Task: estimate the DFT (r2SCAN) result for a neutral Ge-on-Si antisite (next to 2 Ge and 2 Si) in SiGe (R3) (32-atom cell).
Answer: avg. 1NN radial relaxation around the defect (+ outward, − inward) 0.044 Å and maximum host-atom displacement 0.046 Å

Task: estimate the PET-OMat-S (machine-learned potential) result for Hf5Fe4Ga (P4/mmm).
Answer: K0 146 GPa

Task: estimate the DFT (PBEsol) result for a neutral In-on-Au antisite in Pd2Au3AgIn3 (P-62m) (27-atom cell, from the pure elements) (remark: doubtful).
Answer: E_f -0.1 eV

Q: What does DFT (LDA) give for a neutral sulfur self-interstitial in monoclinic La6NSe3S2 (C2/m, No. 12) (supercell size: 36 atoms)?
A: The DOS near EF (about ±0.4 eV) is 0.358 states/eV per atom.

Q: What does DFT (LDA) give for a neutral Se vacancy (site 5 of 5) in MgZn6Se5Te2 (R3m) (42-atom cell, from the pure elements) (remark: doubtful: it includes the strain energy of another functional's geometry)?
A: The E_f is 4.1 eV.

Task: estimate the PET-OMAD-S (machine-learned potential) result for triclinic ordered Hf4Al0.5Ga1.5S (P1, No. 1).
Answer: VRH shear modulus G 62.21 GPa, E_VRH 159.3 GPa, highest phonon frequency at q = 0 for the cell used in the calculation 394.3 1/cm, mixing enthalpy with respect to C2/m Hf4Ga2S and C2/m Hf4Al2S 0.524 meV/atom, Voigt-Reuss-Hill Poisson ratio ν_VRH 0.281 and longitudinal sound speed in the polycrystalline material 4.287 km/s

Q: What does hybrid DFT (HSE06) give for a neutral Al vacancy (site 3 of 4) in In3GaAl4N8 (Pm) (32-atom cell) (remark: doubtful: the moment doesn't fit the electron count, so bands are partly filled on this k-mesh)?
A: The computed maximum gap around the Fermi energy is 0.581 eV, the computed energy of the lowest unoccupied state relative to the highest occupied state is 0.000 eV, the M_tot per cell is 2 μ_B and the maximum local spin moment is 0.571 μ_B.

Q: What does DFT (PBEsol) give for monoclinic Co-Ni-Sn compound CoNi2Sn4 (C2/m, No. 12)?
A: The Debye temperature from elastic constants is 320.6 K.

Task: estimate the r²SCAN+SOC result for tetragonal Mg-In compound MgIn8 (I4/mmm, No. 139).
Answer: enthalpy of formation 0.0 eV/atom

Q: What does DFT (PBEsol) give for a neutral N interstitial in Sc2TiZnN (P4/mmm) (30-atom cell, from the pure elements)?
A: The E_f is -2.7 eV.

Task: estimate the PET-OMat-S+D3(BJ) (machine-learned potential) result for a zinc atom occupying an aluminum lattice site in trigonal AlSnO3 (aluminum tin oxide) (P-31m, No. 162) (1 of 6 replaced).
Answer: ΔE_sub 5.9 eV

Q: What does r²SCAN+D3(BJ)-ATM give for monoclinic InPd7Sb2As2 (C2/m, No. 12)?
A: The DOS near EF (about ±0.4 eV) is 0.328 states/eV per atom.

Task: estimate the DFT (PBEsol) result for pyrite-type ruthenium diselenide(001) surface (12.0 Å thin film).
Answer: E_surf 1.2 J/m2

Task: estimate the AM05 result for tetragonal La2Ni3P4 (lanthanum nickel phosphide) (P-4m2, No. 115).
Answer: DOS near EF (about ±0.4 eV) 0.414 states/eV per atom

Task: estimate the EAM (force field) result for monoclinic Ti-Ta-W compound Ti4Ta4W3 (C2/m, No. 12) (remark: without LO-TO splitting).
Answer: highest Γ-point phonon frequency 275 1/cm

Q: What does PET-OMat-S (machine-learned potential) give for rhombohedral NaTl2BiI6 (sodium thallium bismuth iodide) (R3, No. 146)?
A: The VRH shear modulus G is 3.13 GPa, the E_VRH is 8.59 GPa, the elastic stiffness c11 is 16.90 GPa, the elastic stiffness c12 is 11.58 GPa, the elastic stiffness c13 is 8.74 GPa and the elastic stiffness c33 is 12.67 GPa.